Simulation summary

At the r2SCAN+rVV10 level, a Cl atom (bonded to Sn, and to Ir of the surface; one of 2 alike) of intact adsorbed SnCl4 on O-covered Ir(111) (0.25 ML, fcc sites, 2×2) (surface coverage 0.98 nm⁻²) (remark: at best metastable, as a reacted form is lower) shows a d_Cl-Sn of 2.71 Å, an adsorbate–substrate bond distance d(Cl–Ir) of 2.38 Å and a vertical offset Δz from the highest non-H atom of the pre-adsorption surface of 1.2 Å.